DFT results

| compound | space group | case | theory | remark | ledge formation energy per edge repeat unit [meV] | ledge energy per unit length [meV/Å] |
|---|---|---|---|---|---|---|
| platinum (Pt) | Fm-3m, cubic | {100}-microfaceted close-packed step (A step) on the (111) surface, non-reconstructed (112) vicinal slab, 1 ML step height, 6.4 Å terrace width | GGA-PBEsol | the same calculation in r2SCAN+rVV10 missed its lab check | 402 | 145.1 |
| tungsten (W) | Im-3m, cubic | step running along the [010] direction on the (100) facet, non-reconstructed (701) vicinal slab, 1 ML step height, 11.1 Å terrace width | RPBE on rescaled PBEsol geometries | the same calculation in r2SCAN+rVV10 missed its lab check; not converged with the slab's thickness or the k-mesh; the unreconstructed terrace may be unstable against steps | -93 | -29.1 |